First-principles data

monoclinic HfO₂, (F_O + Va_Hf) complex by HSE06 hybrid DFT (remark: the host may rearrange around F_O–v_Hf(+2); a lower state of F_O–v_Hf(+2) may be missing; v_Hf(+1) can rearrange into a lower defect; the host may rearrange around v_Hf(+1); a lower state of v_Hf(+1) may be missing) => association energy for (F_O–Va_Hf) (q = +2) formed from F_O (q = +1) + Va_Hf (q = +1) (energy released on pairing) -0.01 eV